{"formula": "CuTi3C2", "sg": "P-3m1", "xc": "r2SCAN meta-GGA", "calculated density [g cm⁻³]": 5.34, "E_hull (compound itself excluded from the hull) [meV/atom]": 77, "cohesion energy [eV atom⁻¹]": 6.21, "DOS at E_F [per eV per atom]": 0.56}